Simulation summary

## Ba<sub>2</sub>SrMoO<sub>6</sub> (Fm-3m)
r²SCAN results
remark: without LO-TO splitting
highest phonon wavenumber at q = 0 (without LO–TO splitting): 821 1/cm

## MnFePtNi<sub>5</sub> (P4/mmm)
PET-OMat-S (machine-learned potential) results
remark: without LO-TO splitting
highest phonon wavenumber at q = 0 (without LO–TO splitting): 268 1/cm

## Mg<sub>2</sub>Zn<sub>2</sub>Se<sub>3</sub>Te (P3m1)
r²SCAN results
remark: without LO-TO splitting
highest phonon wavenumber at q = 0 (without LO–TO splitting): 334 1/cm

## Y<sub>3</sub>Tl (Pm-3m), +0.75% (111) biaxial strain
GGA-PBEsol results
remark: without LO-TO splitting
highest phonon wavenumber at q = 0 (without LO–TO splitting): 172 1/cm